* SSeW (space group P-6m2), carriers: holes: PBEsol, with the gap widened to HSE06's high-frequency dielectric constant with the band gap corrected to the HSE06 value 11.7, static dielectric constant with the band gap corrected to the HSE06 value 11.8
* Cs2NaO4V (space group P21/m), temperature: 300: Boltzmann equation in PET-MAD, on a structure that the potential relaxed and DFT didn't orientationally averaged κ_ph at T = 300 K from the BTE with MLIP force constants 0.82 W m-1 K-1, maximum directional lattice thermal conductivity κ_lat at T = 300 K (BTE with MLIP force constants) 0.88 W m-1 K-1, smallest principal value of the MLIP-based BTE lattice thermal conductivity tensor at 300 K 0.73 W m-1 K-1, ratio of κ_L along the most conductive direction to that along the least conductive at 300 K (Boltzmann transport, ML interatomic potential) 1.21, mean phonon thermal conductivity κ_ph at 300 K for isotopically pure material (Boltzmann transport, machine-learned force field) 0.82 W m-1 K-1, phonon ⟨Γ/ω⟩ at 300 K (MLIP, BTE) 6.27 %
* Ni2O12S3 (space group R-3): r2SCAN+U bulk modulus B 41 GPa
* ordered NiIn0.5Ga0.5 (space group Pmm2), spin-orbit: if heavy: r2SCAN r2SCAN resistivity of a square wire of width 8 nm at 300 K, including any spin-orbit correction 7.2 micro-ohm cm
* Na3Li2CaNbNiAs4 (space group P1): HSE06 calculated VBM–CBM gap 1.04 eV
* Ge2MoV5 (space group Amm2): r2SCAN maximum on-site magnetic moment 0.91 Bohr magnetons, magnetization 0.28 T, magnitude of the spin polarization at the Fermi level 43 %
* Cu3AlGeS5 (space group P21): r2SCAN formation enthalpy -0.61 eV per atom
* BaCa2Cd6P6 (space group P-31m): r2SCAN density 5.06 g/cm³, energy relative to the most stable decomposition products 20 meV/atom, cohesive energy 2.92 eV per atom